Crystal	Space group	Case	observed	Functional	Result
fcc nickel	-	started as Fmmm	bulk modulus 180 GPa (fcc, approximate value)	r2SCAN	bulk modulus 226 GPa
FeIr2Ni	P-6m2	-	-	PBEsol	density 16.61 g/cm³; mean distance to the nearest neighbour 2.538 Å; lattice constant a 2.658 Å; lattice constant c 8.150 Å; mean distance from the Ir site to its 12 nearest neighbours 2.605 Å
Sr₂HfZrO₆	Fm3̄m	-	-	r2SCAN	volume 14.1 Å³/atom
TiSnS₄	-	freestanding sheet, -2% biaxial strain in its plane	-	HSE06	calculated smallest direct gap 1.552 eV